DFT results

At the TASK level, interstitial O near the interface of amorphous HfO2 on amorphous InGaZnO4 (3.8 Å into the amorphous HfO2 from interface 1, bonded to 3 Hf at charge +2, bonded to 1 Ga + 2 Hf + 1 In at charge -2) (remark: one site in one model; the defect moves or rebonds away from this site; not converged with the cell's size; the same calculation in HSE06 missed its lab check) shows a U_eff (q = +1) of -1.17 eV.
At the RPBE//r2SCAN+rVV10 level, the reaction Sn (adatom) + Si (top layer) → Sn (top layer) + Si (adatom) (an adatom's exchange into the top layer) on clean, fully strained Si0.5Ge0.5(001)-2×1, lattice-matched in plane to Si (strain −2.0%) (2.36 nm² supercell) (remark: not checked against measurements; one random arrangement of the alloy) shows a reaction energy ΔE of 0.65 eV and a reaction energy to the product, at the best site found of 0.56 eV.
According to r²SCAN, an ordered alloy with Y on 1 of 4 Al sites in AlN (P63mc) (wurtzite structure, neutral Al3YN4 cell of symmetry P3m1, Y fills whole (0001) planes, in shear on (10-10) along [-12-10], other stresses relaxed) (remark: the cell distorts with no load, and only one orientation of that was followed; a plane has slipped, so the cell is no longer wurtzite) has a length of the most stretched Al–N bond at 17.5% shear strain of 2.054 Å, a length of the most stretched Al–N bond at 21% shear strain of 2.061 Å and a length of the most stretched Al–N bond at 24.5% shear strain of 2.061 Å.
At the r2SCAN ΔSCF level, an N atom (bonded to 5 Ti at 2.00 to 2.33 Å; 2.9 Å from the defect's centre; in the electrode's outer plane) at interstitial Cl (2.3 Å into the monoclinic ZrO2(010) from the electrode's outer plane) in a stack of TiN(001)/m-ZrO2(010)/TiN(001) (+5.5 O/nm²) (remark: atoms' shifts narrowly missed their lab check; one small model of the interface) shows a N 1s binding energy shift with respect to the same atom without the defect of -0.23 eV.
According to HSE, the La–vacancy complex (LaCa–VCa) in cubic CaF2 (Fm-3m, No. 225) (lowest-energy structure taken separately for each charge) (remark: the supercell may bias an open shell's anisotropy; not checked against measurements) has a lowest (most negative or least positive) strain derivative of the formation energy among defect orientations, (001) biaxial tension, q = 0 of -157 meV/%, a maximum dE_f/dε over defect orientations for biaxial tensile strain in the (001) plane, charge state 0 of -107 meV/%, a minimum ∂E_form/∂ε over orientations, uniaxial tension along [110] with lateral relaxation, charge state 0 of -51 meV/% and a strain sensitivity of the defect formation energy under [110] uniaxial tensile stress, signed maximum over orientations (q = 0) of -28 meV/%.
According to r²SCAN, an O atom (bonded to 1 In, 1 Ga and 1 Zn; 2.98 Å from the defect) at an O vacancy (charge 0; the missing O was bonded to 2 In and 1 Ga; nearest metals In at 1.4 Å, In at 2.3 Å, Ga at 2.4 Å, In at 3.1 Å and Zn at 3.2 Å) in a-InGaZnO4 (cooling rate 3 K/ps) (remark: such values missed their lab check; a learned potential made the glass) has a ¹⁷O quadrupolar coupling constant C_Q of -4.23 MHz and an EFG asymmetry parameter η of 0.80.
At the r²SCAN level, interstitial oxygen near the interface between amorphous Al2O3 and the underlying amorphous InGaZnO4 (1.5 Å into amorphous InGaZnO4 from interface 2, bonded to 1 Al + 1 O at charge 0 and to 1 Al + 2 In at charge -2) (remark: one site in one model; a metastable level in HSE06; the glass itself may hold the carrier; not converged with the cell's size; the same calculation in HSE06 missed its lab check) shows a defect level (0/-1) above EV of a-InGaZnO4 of 0.61 eV.
According to r²SCAN, He interstitial migration in cubic NiSi2 (Fm-3m, No. 225) (kick-out path (He onto the Si site, Si ejected), highest saddle for diffusion in 3D, He bonded to 4 Si and 3 Ni, with off-lattice host Si) (remark: rough, from a coarse k-mesh) has a defect relaxation volume of 10.6 Å³.
According to rev-vdW-DF2, the band of the torsion of CH3 bonded to N (mixed with the skeletal bend at Hf bonded to C and three N; Hf-N stretch of N bonded to two C and Hf; the lower in wavenumber of 2 such; one mode per cell) at the reacting site after the step C-H* + Hf(NMe2)4 → C-Hf(NMe2)3* + HNMe2 on diamond C(111):H surface (one H per top-layer C) (0.9 nm² surface cell) (remark: the product may have lower forms; less sure, as it couples to atoms that were held) has a harmonic vibrational frequency of 291 cm^-1.
At the r2SCAN with semicore states level, an In atom (bonded to 6 O at 2.09 to 2.31 Å) in amorphous In-Ga-O with In:Ga = 3:1 (quenched sample no. 6, free of defects) (remark: such values missed their lab check, which had only other elements; a learned potential made the glass) shows a nuclear quadrupole interaction constant C_Q(¹¹⁵In) of 240 MHz.
According to detailed balance with unit sticking on r2SCAN+rVV10//rev-vdW-DF2, Ni(EtCp)2 adsorbed on Al-terminated NiAl(100) (remark: the same calculation in rev-vdW-DF2 missed its lab check on binding energies) has a log10 k_des (s⁻¹) at 200 °C of -2.5, a log10 k_des (s⁻¹) at 300 °C of 1.5 and a log10 k_des (s⁻¹) at 400 °C of 4.2.
At the TASK level, an O vacancy with added 2 H near the interface of SiO2 on Si0.75Ge0.25(001) strained to Si (0.3 Å into the Si0.75Ge0.25 from interface 1) (remark: one site in one model; a metastable level in HSE06; the same calculation in HSE06 missed its lab check) shows a trap energy ET − EV for the +2/+1 transition, with respect to the Si0.75Ge0.25 valence band of 0.33 eV.